N8 Nb3 Ti1 Zr3 (No. 166) was studied in r2SCAN, where its permittivity at 633 nm (ε1) equals -9.4 and its permittivity at 633 nm (ε2) equals 5.5.
Within r2SCAN, ZrFeNiAl (F-43m) is found to have a permittivity at 633 nm (ε1) of 3.2 and a permittivity at 633 nm (ε2) of 18.
Within r2SCAN, Ti3Co2Sn3 (P-62m) is found to have a permittivity at 633 nm (ε1) of 5.4 and a permittivity at 633 nm (ε2) of 23.
Within r2SCAN, Sc10C3Sb4 (I4/mmm) is found to have a permittivity at 633 nm (ε1) of 4.0 and a permittivity at 633 nm (ε2) of 6.8.
Ca2NiGa3 (Cm) was studied in r2SCAN, where its permittivity at 633 nm (ε1) equals -0.72 and its permittivity at 633 nm (ε2) equals 21.
Au1 N1 Ni1 Sr2 (No. 123) was studied in r2SCAN, where its permittivity at 633 nm (ε1) equals 0.03 and its permittivity at 633 nm (ε2) equals 8.9.
Al1 Ba1 O8 V2 (No. 164) was studied in r2SCAN, where its permittivity at 633 nm (ε1) equals 3.2 and its permittivity at 633 nm (ε2) equals 0.09.
Ga3 Ru1 Tb1 (No. 221) was studied in r2SCAN, where its permittivity at 633 nm (ε1) equals 3.1 and its permittivity at 633 nm (ε2) equals 22.
Ag1 Br8 Na6 (No. 225) was studied in r2SCAN+rVV10, where its permittivity at 633 nm (ε1) equals 2.2 and its permittivity at 633 nm (ε2) equals 1.3.
Within r2SCAN, MgGa12 (Im-3) is found to have a permittivity at 633 nm (ε1) of -52 and a permittivity at 633 nm (ε2) of 19.
Within r2SCAN+rVV10, La1 Ru1 Y1 (No. 107) is found to have a permittivity at 633 nm (ε1) of 1.6 and a permittivity at 633 nm (ε2) of 20.
Ca3 Sn1 (No. 194) was studied in r2SCAN, where its permittivity at 633 nm (ε1) equals 7.5 and its permittivity at 633 nm (ε2) equals 19.
Al4 Ga3 In1 Sr2 (No. 115) was studied in r2SCAN, where its permittivity at 633 nm (ε1) equals 5.8 and its permittivity at 633 nm (ε2) equals 31.
Ni9 Y1 Zr2 (No. 123) was studied in r2SCAN, where its permittivity at 633 nm (ε1) equals 10 and its permittivity at 633 nm (ε2) equals 46.
Within r2SCAN, Au3 Bi1 Sr4 (No. 139) is found to have a permittivity at 633 nm (ε1) of -5.6 and a permittivity at 633 nm (ε2) of 21.
Within r2SCAN, Hf4Ru3Cu (Pmmm) is found to have a permittivity at 633 nm (ε1) of 1.2 and a permittivity at 633 nm (ε2) of 23.
Within r2SCAN, Ag1 Al5 Zn6 (No. 12) is found to have a permittivity at 633 nm (ε1) of -27 and a permittivity at 633 nm (ε2) of 20.
MgIr2Zn (C2/m) was studied in r2SCAN, where its permittivity at 633 nm (ε1) equals 2.4 and its permittivity at 633 nm (ε2) equals 25.
Within r2SCAN, Ga5 Sn1 Zn1 (No. 123) is found to have a permittivity at 633 nm (ε1) of -47 and a permittivity at 633 nm (ε2) of 23.
Ga1 Mg3 Pt4 (No. 139) was studied in r2SCAN, where its permittivity at 633 nm (ε1) equals -5.2 and its permittivity at 633 nm (ε2) equals 16.
Mo2 Pt1 (No. 141) was studied in r2SCAN, where its permittivity at 633 nm (ε1) equals -10 and its permittivity at 633 nm (ε2) equals 32.
Rh5Zn (P4/mmm) was studied in r2SCAN, where its permittivity at 633 nm (ε1) equals -28 and its permittivity at 633 nm (ε2) equals 31.
Within r2SCAN, Al3 Sc1 Si2 Y1 (No. 8) is found to have a permittivity at 633 nm (ε1) of 3.9 and a permittivity at 633 nm (ε2) of 28.
B2 Mo1 Sc1 (No. 26) was studied in r2SCAN, where its permittivity at 633 nm (ε1) equals 10 and its permittivity at 633 nm (ε2) equals 18.